Simulation summary

- AgPdSc2 in Fm-3m: rev-vdW-DF2 theoretical bandgap energy 0.00 eV
- Ni2PtRh(110) surface in P4mm, thickness t = 5.7 Å: PBEsol average nearest-neighbor distance 2.436 Å, slab thickness d between the centres of the outermost atoms 3.780 Å, minimum interatomic distance 2.342 Å